Calculated properties

When ScTa3Fe8 (P3m1) (treated as non-magnetic) is calculated with GGA-PBEsol, the density of states within about 0.4 eV of the Fermi level is 1.450 states/eV per atom.
We ran LDA on ZrTaAlC (P-6m2) and found that its density of states within about 0.4 eV of the Fermi level is 0.334 states/eV per atom.
We ran GGA-PBEsol on BaTiIr6Si4 (P6/mmm) (remark: doubtful) and found that its density of states within about 0.4 eV of the Fermi level is 0.603 states/eV per atom.
We ran GGA-PBE on RuPtRh2Al8 (C2/m) and found that its density of states within about 0.4 eV of the Fermi level is 0.394 states/eV per atom.
When TaAlN2 (P-6) is calculated with LAK, the density of states within about 0.4 eV of the Fermi level is 0.156 states/eV per atom.
When ordered Ta0.5Nb0.5 (P4/mmm) is calculated with GGA-PBE, the density of states within about 0.4 eV of the Fermi level is 1.383 states/eV per atom and the energy relative to the P4/nmm order with 25% unlike pairs is 0.858 meV/atom.
We ran MS2 on ZrPt7Si5Ge3 (Pm) and found that its density of states within about 0.4 eV of the Fermi level is 0.309 states/eV per atom.
When CoNiRh4S8 (F-43m) is calculated with r²SCAN (remark: doubtful), the density of states within about 0.4 eV of the Fermi level is 0.461 states/eV per atom, the spin polarisation near the Fermi level is 24.69 % and the largest spin moment on one atom is 1.688 μB.
We ran GGA-PBEsol on NbReS2Te2 (Pm) and found that its density of states within about 0.4 eV of the Fermi level is 0.451 states/eV per atom.
We ran GGA-PBE on Sn3Si5C4Ge4 (Pm) and found that its density of states within about 0.4 eV of the Fermi level is 0.289 states/eV per atom.
We ran GGA-PBEsol on klockmannite CuSe (P63/mmc) and found that its density of states within about 0.4 eV of the Fermi level is 0.328 states/eV per atom.
When Zr3NbSe8 (Pmm2) is calculated with PBE+D3(BJ), the density of states within about 0.4 eV of the Fermi level is 0.277 states/eV per atom.